{"formula": "the gas-phase silylation GeH4 + SiH2Cl2 → GeH3SiHCl2 + H2", "xc": "PW6B95-D3(BJ)//ωB97X-D3(BJ)", "remark": "not checked against measurements", "enthalpy of reaction at 298 K [kJ mol⁻¹]": -2.5}
{"formula": "gas-phase addition reaction of MoO₂Br₂ with HCOOH giving MoO(HCOO)(OH)Br₂", "xc": "PBE0-D3(BJ)//ωB97X-D3(BJ)", "remark": "not checked against measurements", "enthalpy of reaction at 298 K [kJ mol⁻¹]": 5.5}
{"formula": "gas-phase abstraction reaction of O atoms with Al(C₂H₅)₃ to give Al(CH₃CH)(C₂H₅)₂ and OH", "xc": "ωB97M-V//ωB97X-D3(BJ)", "enthalpy of reaction at 298 K [kJ mol⁻¹]": -43.9, "Gibbs free energy of the products relative to the reactants at 100 °C and 1 bar [kJ mol⁻¹]": -56.2, "Gibbs free energy of the products relative to the reactants at 200 °C and 1 bar [kJ mol⁻¹]": -59.8, "Gibbs free energy of the products relative to the reactants at 300 °C and 1 bar [kJ mol⁻¹]": -63.5, "Gibbs free energy of the products relative to the reactants at 400 °C and 1 bar [kJ mol⁻¹]": -67.2}
{"formula": "the gas-phase oxidative addition Ir(hfac)(CO) + SiH2Cl2 → IrH(SiHCl2)(hfac)(CO)", "case": "hfac: hexafluoroacetylacetonate", "xc": "PW6B95-D3(BJ)//ωB97X-D3(BJ)", "remark": "the same calculation in ωB97M-V missed its lab check on transition metals' reaction enthalpies", "enthalpy of reaction at 298 K [kJ mol⁻¹]": -260.8}
{"formula": "gas-phase formation of Zr(CH₃CH₂O)Cl₃ and HCl from ZrCl₄ and CH₃CH₂OH by protonolysis", "xc": "ωB97M-V//ωB97X-D3(BJ)", "remark": "this method missed its lab check on transition metals' reaction enthalpies", "enthalpy of reaction at 298 K [kJ mol⁻¹]": -11.9, "Gibbs free energy of the products relative to the reactants at 100 °C and 1 bar [kJ mol⁻¹]": -14.9, "Gibbs free energy of the products relative to the reactants at 200 °C and 1 bar [kJ mol⁻¹]": -15.0, "Gibbs free energy of the products relative to the reactants at 300 °C and 1 bar [kJ mol⁻¹]": -15.0, "Gibbs free energy of the products relative to the reactants at 400 °C and 1 bar [kJ mol⁻¹]": -15.0}
{"formula": "gas-phase formation of In(CH₃)(NH₂)₂ and CH₄ from In(CH₃)₂(NH₂) and NH₃ by protonolysis", "xc": "PBE0-D3(BJ)//ωB97X-D3(BJ)", "enthalpy of reaction at 298 K [kJ mol⁻¹]": -28.9}
{"formula": "the gas-phase ligand exchange ReCl5 + SiH(CH3)3 → ReHCl4 + SiCl(CH3)3", "xc": "r2SCAN-D4//ωB97X-D3(BJ)", "remark": "not checked against measurements; strong spin-orbit coupling is left out", "enthalpy of reaction at 298 K [kJ mol⁻¹]": -46.5}
{"formula": "bimolecular oxidative-addition reaction between Ru(CO)₃(g) and GeH₄(g) producing RuH(GeH₃)(CO)₃(g)", "xc": "PW6B95-D3(BJ)//ωB97X-D3(BJ)", "remark": "the same calculation in ωB97M-V missed its lab check on transition metals' reaction enthalpies", "enthalpy of reaction at 298 K [kJ mol⁻¹]": -155.0}
{"formula": "homogeneous gas reaction TiBr₄ + GeH₃ → TiBr₃ + GeH₃Br (abstraction route)", "xc": "r2SCAN-D4//ωB97X-D3(BJ)", "remark": "the same calculation in ωB97M-V missed its lab check on transition metals' reaction enthalpies", "enthalpy of reaction at 298 K [kJ mol⁻¹]": -10.0}
{"formula": "the gas-phase reaction WCl5 + Si(NH2)(OSiH3)3 → W(NHSi(OSiH3)3)Cl4 + HCl", "case": "second reactant: a molecular model of an amino group on oxide; surface modeled: silicon oxynitride", "xc": "r2SCAN-D4//ωB97X-D3(BJ)", "remark": "not checked against measurements; strong spin-orbit coupling is left out", "enthalpy of reaction at 298 K [kJ mol⁻¹]": -22.4}
{"formula": "RhCl(PF₃)₂ + SiH₂Cl₂ → Rh(SiHCl₂)(PF₃)₂ + HCl (silylation, gas phase)", "xc": "PBE0-D3(BJ)//ωB97X-D3(BJ)", "remark": "not checked against measurements; an atom bridges the metal and another atom in the product", "enthalpy of reaction at 298 K [kJ mol⁻¹]": -1.2}
{"formula": "gas-phase abstraction Cu(hfac)(cod) + H → Cu(cyclo[CH2CH2CHCHCH2CHCHCH])(hfac) + H2", "case": "cod: 1,5-cyclooctadiene, hfac: hexafluoroacetylacetonate", "xc": "PW6B95-D3(BJ)//ωB97X-D3(BJ)", "remark": "the same calculation in ωB97M-V missed its lab check on transition metals' reaction enthalpies", "enthalpy of reaction at 298 K [kJ mol⁻¹]": -81.4}
{"formula": "the gas-phase oxidative addition Ir(CH2CHCH2)(CO)2 + CH3OH → IrH(CH2CHCH2)(CH3O)(CO)2", "xc": "CCSD(T)//ωB97X-D3(BJ)", "remark": "the same calculation in ωB97M-V missed its lab check on transition metals' reaction enthalpies", "enthalpy of reaction at 298 K [kJ mol⁻¹]": 14.3}
{"formula": "the gas-phase oxidative addition RuCl2(CO)2 + CH4 → RuH(CH3)Cl2(CO)2", "xc": "r2SCAN-D4//ωB97X-D3(BJ)", "remark": "the same calculation in ωB97M-V missed its lab check on transition metals' reaction enthalpies; a species has a lower, rearranged form", "enthalpy of reaction at 298 K [kJ mol⁻¹]": 74.4}
{"formula": "gas-phase formation of BBr₂OOH and HBr from BBr₃ and H₂O₂ by protonolysis", "xc": "r2SCAN-D4//ωB97X-D3(BJ)", "enthalpy of reaction at 298 K [kJ mol⁻¹]": -63.9}
{"formula": "gas-phase formation of SiF₂I₂ and HF from SiF₃I and HI by protonolysis", "xc": "r2SCAN-D4//ωB97X-D3(BJ)", "enthalpy of reaction at 298 K [kJ mol⁻¹]": 78.8}
{"formula": "bimolecular oxidative-addition reaction between Pt(PF₃)₃(g) and HI(g) producing PtHI(PF₃)₃(g)", "xc": "PBE0-D3(BJ)//ωB97X-D3(BJ)", "remark": "the same calculation in ωB97M-V missed its lab check on transition metals' reaction enthalpies; the path may end in a higher isomer of the product", "enthalpy of reaction at 298 K [kJ mol⁻¹]": -77.1}
{"formula": "gas-phase abstraction reaction of Cl atoms with Ga(C₂H₅)₃ to give Ga(C₂H₄)(C₂H₅)₂ and HCl", "xc": "ωB97M-V//ωB97X-D3(BJ)", "enthalpy of reaction at 298 K [kJ mol⁻¹]": -59.1, "Gibbs free energy of the products relative to the reactants at 100 °C and 1 bar [kJ mol⁻¹]": -66.9, "Gibbs free energy of the products relative to the reactants at 200 °C and 1 bar [kJ mol⁻¹]": -69.7, "Gibbs free energy of the products relative to the reactants at 300 °C and 1 bar [kJ mol⁻¹]": -72.8, "Gibbs free energy of the products relative to the reactants at 400 °C and 1 bar [kJ mol⁻¹]": -75.9}
{"formula": "gas-phase [Co(tmeda)Cl₂] + Cl ⟶ [Co(CH₃N(CH₃)CH₂CHN(CH₃)CH₃)Cl₂] + HCl", "case": "tmeda: tetramethylethylenediamine", "xc": "ωB97M-V//ωB97X-D3(BJ)", "remark": "this method missed its lab check on transition metals' reaction enthalpies; spin-contaminated", "enthalpy of reaction at 298 K [kJ mol⁻¹]": -35.1, "Gibbs free energy of the products relative to the reactants at 100 °C and 1 bar [kJ mol⁻¹]": -49.8, "Gibbs free energy of the products relative to the reactants at 200 °C and 1 bar [kJ mol⁻¹]": -53.5, "Gibbs free energy of the products relative to the reactants at 300 °C and 1 bar [kJ mol⁻¹]": -57.2, "Gibbs free energy of the products relative to the reactants at 400 °C and 1 bar [kJ mol⁻¹]": -60.8}
{"formula": "exchange reaction Ta(CH₃)₄Cl(g) + Al(CH₃)₃(g) → Ta(CH₃)₅(g) + Al(CH₃)₂Cl(g)", "xc": "ωB97M-V//ωB97X-D3(BJ)", "remark": "not checked against measurements", "enthalpy of reaction at 298 K [kJ mol⁻¹]": 15.5, "Gibbs free energy of the products relative to the reactants at 100 °C and 1 bar [kJ mol⁻¹]": 15.7, "Gibbs free energy of the products relative to the reactants at 200 °C and 1 bar [kJ mol⁻¹]": 15.0, "Gibbs free energy of the products relative to the reactants at 300 °C and 1 bar [kJ mol⁻¹]": 14.3, "Gibbs free energy of the products relative to the reactants at 400 °C and 1 bar [kJ mol⁻¹]": 13.5}
{"formula": "gas-phase reaction CH2CCHNCH2 → CH2CCH + CH2N", "xc": "r2SCAN+rVV10//PBE0-D3(BJ)", "remark": "not checked against measurements", "reaction enthalpy at 298 K [kJ mol⁻¹]": 249.1}
{"formula": "gas-phase OA reaction Ir(hfac)(CO) + SiH₂Cl₂ ⟶ Ir(SiH₂Cl)(hfac)Cl(CO)", "case": "hfac: hexafluoroacetylacetonate", "xc": "PW6B95-D3(BJ)//ωB97X-D3(BJ)", "remark": "the same calculation in ωB97M-V missed its lab check on transition metals' reaction enthalpies", "enthalpy of reaction at 298 K [kJ mol⁻¹]": -179.9}
{"formula": "the gas-phase protolysis MoF6 + CH3SH → Mo(CH3S)F5 + HF", "xc": "PBE0-D3(BJ)//ωB97X-D3(BJ)", "remark": "the same calculation in ωB97M-V missed its lab check on transition metals' reaction enthalpies", "enthalpy of reaction at 298 K [kJ mol⁻¹]": 19.4}
{"formula": "gas-phase ligand exchange Ru(acac)2(CO)2 + AlCl3 → Ru(acac)Cl(CO)2 + Al(acac)Cl2", "case": "acac: acetylacetonate", "xc": "PW6B95-D3(BJ)//ωB97X-D3(BJ)", "remark": "not checked against measurements", "enthalpy of reaction at 298 K [kJ mol⁻¹]": -79.0}